Formula  Case  Method  Remark  ΔBE(In 3d) relative to the In mean in the defect-free film [eV]
amorphous InGaZnO₄  In atom (neighbours O at 2.09, 2.12, 2.14, 2.24, 2.28 and 2.60 Å; nearest metal Zn at 3.12 Å), defect-free, quenched sample 2  HSE06 ΔSCF on r2SCAN geometries  not checked against measurements; a learned potential made the glass  -0.24